Computed values

B₂SbAs [No. 115]
functional: DFT-LDA
remark: doubtful: it includes the strain energy of another functional's geometry
alloy formation enthalpy from the F4̄3m parent compounds BSb and BAs: 61.71 meV per atom